Calculated properties

When S substituting for Al at the Σ5 (310)[001] symmetric tilt grain boundary in CsCl-type RhAl (substituting for Al 1.3 Å from the boundary plane, one solute atom per 0.84 nm²) is calculated with r2SCAN meta-GGA (remark: not checked against measurements), the E$_{seg}$ relative to a substitutional site in bulk RhAl (negative if bound) is -2.04 eV.